DFT-PBEsol gives rhombohedral Al4As3Sb (R3m) (remark: without LO-TO splitting) a highest optical phonon frequency at Γ of 375 cm^-1.
PET-MAD-S 1.6 (machine-learned potential) gives rhombohedral Cd4Se3Te (R-3m) (remark: without LO-TO splitting) a highest optical phonon frequency at Γ of 161 cm^-1.
DFT-PBEsol gives monoclinic CaSbO2Cl (P21/m) (-2% (001) biaxial strain) (remark: without LO-TO splitting) a highest optical phonon frequency at Γ of 628 cm^-1.
HSE06+D3(BJ) predicts that ZrTiSe4 (P2/m) (-2% uniaxial strain along [010]) (remark: without LO-TO splitting) has a highest optical phonon frequency at Γ of 317 cm^-1.
PET-OMat-S (machine-learned potential) gives Sc3Co6In2Ga (C2/m) (remark: without LO-TO splitting) a highest optical phonon frequency at Γ of 269 cm^-1.
hybrid DFT (HSE06) gives monoclinic RbCl2 (C2/m) (remark: without LO-TO splitting) a highest optical phonon frequency at Γ of 447 cm^-1.
vdW-DF-C09 predicts that monoclinic KSnH (P21/m) (remark: without LO-TO splitting) has a highest optical phonon frequency at Γ of 1413 cm^-1.
DFT (r2SCAN) predicts that orthorhombic TiGeO4 (Cmmm) (remark: without LO-TO splitting) has a highest optical phonon frequency at Γ of 826 cm^-1.